We ran r2SCAN+U+rVV10 on triclinic NaFe2(SO3)2(OH)·H2O (P-1) and found that its shear modulus is 21.2 GPa, its elastic modulus is 55.6 GPa, its lateral contraction ratio ν is 0.31, its crystal density is 3.06 g cm⁻³, its hydrostatic bulk modulus is 43.3 GPa and its Ranganathan–Ostoja-Starzewski anisotropy index is 1.3.